DFT results

Within r²SCAN, LaPd5 on ZnO(0001) is found to have an interfacial energy of -0.60 J/m².